## AlCo3NbNi3 in Amm2, #38, Ge substitutional on Al (GeAl), 1 in 4
hybrid DFT (HSE06) results
remark: doubtful: the cell isn't fully relaxed
electronic density of states near the Fermi level (within about 0.4 eV): 0.341 states/eV per atom
spin polarization ratio near the Fermi energy: -18.53 %
net μ_spin per cell: 19.72 μ_B
largest single-site spin moment (m_max): 1.970 μ_B

## Au2Ba6IrPt in R3, #146
hybrid DFT (HSE06) results
electronic density of states near the Fermi level (within about 0.4 eV): 0.550 states/eV per atom